First-principles data

Zr3Ti2O10 (C2/m) was studied in DFT (PBEsol), where its formation energy from the elements equals -3.27 eV per atom.
LaCr2B6 (Immm) was studied in DFT (PBEsol), where its formation energy from the elements equals -0.58 eV per atom.
Within MACE-MPA-0 (machine-learned potential), Ni1 Ru2 Si6 (Immm) is found to have a formation energy from the elements of -0.37 eV per atom.
N5 Nb4 Zr1 (Immm) was studied in PET-MAD-S 1.6 (machine-learned potential), where its formation energy from the elements equals -1.30 eV per atom.